freestanding polar orthorhombic (Pmn2_1) HfO<sub>2</sub> (101) slab with 5 cation layers, surfaces labeled by the direction of P in the as-cut film, nothing adsorbed, axes of the 3.4 × 5.1 × 3.8 Å cell; r2SCAN+rVV10 (remark: not checked against measurements; the film left that phase as it relaxed, and what it became depends on the search); average bond length of 2-fold coordinated O at the positive polar surface: 2.02 Å; average Bader charge of 2-fold coordinated O on the positive polar surface: -1.27 e; average bond length of 3-fold coordinated O at the positive polar surface: 2.05 Å; average Bader charge of 3-fold coordinated O on the positive polar surface: -1.28 e; average bond length of 4-fold coordinated O at the positive polar surface: 2.23 Å; average Bader charge of 4-fold coordinated O on the positive polar surface: -1.36 e